{"compound": "Sr2RhZnN", "space_group": "P4/mmm", "method": "MACE-MPA-0 (machine-learned potential)", "min. optical phonon freq. at Γ (imag. as negative) [cm-1]": -31.82}
{"compound": "KHCl₂", "space_group": "R3̄m, #166", "method": "PET-OMat-S+D3(BJ) (machine-learned potential)", "min. optical phonon freq. at Γ (imag. as negative) [cm-1]": 84.42}
{"compound": "Ga₄Pb₄GeS₁₂", "space_group": "P4̄2₁c, #114", "system": "(001) in-plane biaxial strain of +3.6%", "method": "HSE06 hybrid DFT", "min. optical phonon freq. at Γ (imag. as negative) [cm-1]": 23.26}
{"compound": "PtSrBa", "space_group": "P4/nmm, #129", "method": "SOGGA", "min. optical phonon freq. at Γ (imag. as negative) [cm-1]": 16.06}
{"compound": "Co₂Pd₃", "space_group": "Cmmm, #65", "method": "DFT (PBEsol)", "min. optical phonon freq. at Γ (imag. as negative) [cm-1]": 96.92}
{"compound": "Rb₄Te₃Se", "space_group": "Pm, #6", "method": "DFT (PBEsol)", "min. optical phonon freq. at Γ (imag. as negative) [cm-1]": 22.68, "absorption edge at α = 10 μm⁻¹ [eV]": 1.579, "optical reflectivity at a wavelength of 589 nm [%]": 29.86, "RI at 589 nm": 2.263, "extinction coefficient at 589 nm": 1.503, "RI at 193 nm": 1.449}
{"compound": "Zn2GaMg", "space_group": "Pmma", "method": "DFT (PBEsol)", "min. optical phonon freq. at Γ (imag. as negative) [cm-1]": 75.32}
{"compound": "Zn₂Nb", "space_group": "I4/mmm, #139", "method": "PET-OMat-S (machine-learned potential)", "min. optical phonon freq. at Γ (imag. as negative) [cm-1]": 141.5}